Calculated properties

Al(N(CH3)2)F2(ads) on Al3Ta(110) with outermost Al layer
functional: rev-vdW-DF2
nearest-neighbour Al_ads–Ta_surf distance: 2.77 angstrom
nearest-neighbour distance from adsorbate Al to surface Al: 2.83 angstrom
nearest-neighbour N_ads–Al_surf distance: 2.02 angstrom
nearest-neighbour F_ads–Al_surf distance: 1.91 angstrom
Al–N bond length in the adsorbate: 1.97 angstrom
C–N bond length in the adsorbate: 1.48 angstrom